Calculated properties

Calculations on Sc31N32 (Pm-3m) with r2SCAN yield a formation energy per atom of -2.06 eV/atom.
Calculations on rhombohedral Li4YMgP3 (R3m) with r²SCAN+rVV10 yield a formation energy per atom of -1.05 eV/atom.
With r2SCAN, we obtain for LiTi3N4 (Pm-3m) a formation energy per atom of -1.67 eV/atom.
Calculations on hexagonal Mg4RhCu (P6_222) with revTPSS yield a formation energy per atom of -0.20 eV/atom.
Calculations on AgZn2GaTe4 (I-42m) with r²SCAN+rVV10 yield a formation energy per atom of -0.41 eV/atom.
With r²SCAN+U, we obtain for tetragonal Mg6ZnVO8 (P4/mmm) a formation energy per atom of -2.74 eV/atom.
Calculations on tetragonal MgGa4Al3 (P4/mmm) with PBEsol yield a formation energy per atom of -0.01 eV/atom.
Calculations on orthorhombic ScGe2 (Cmcm) with r2SCAN yield a formation energy per atom of -0.58 eV/atom.
Calculations on cubic Hf6Ga2O (Fm-3m) with r2SCAN yield a formation energy per atom of -0.78 eV/atom.
With r²SCAN+rVV10, we obtain for rhombohedral CsGeCl3 a formation energy per atom of -1.60 eV/atom.
Calculations on orthorhombic HfW2O8 (Pma2) with r2SCAN yield a formation energy per atom of -2.60 eV/atom.
With r2SCAN, we obtain for monoclinic CaDy14ZrSe6S18 (C2) a formation energy per atom of -2.28 eV/atom.
With r2SCAN, we obtain for monoclinic GeWO4 (C2/m) a formation energy per atom of -1.94 eV/atom.
With r2SCAN, we obtain for BaNb3S6 (P-62m) a formation energy per atom of -1.62 eV/atom.
Calculations on rhombohedral Cu3Mo3AsS3 (R-3) with r2SCAN yield a formation energy per atom of -0.38 eV/atom.
With r2SCAN, we obtain for tetragonal SrB5C (P4mm) a formation energy per atom of -0.32 eV/atom.